Calculated properties

Q: What does PBE give for a (100) slab of MoWSi4 (approximately 8 Å in thickness, {001}-oriented in the parent tetragonal frame, aluminum in place of the outermost silicon)?
A: The workfunction is 3.30 eV.